Calculated properties

With r2SCAN+rVV10, we obtain for the (10-10) surface of LaCoZn in P-62m (12.1 Å film) a WF of 2.88 eV. Calculations on the In₂Ga₂STe₃ (112̄0) surface in R3m (8.3 Å film) with r2SCAN yield a surface energy γ of 0.15 J/m2.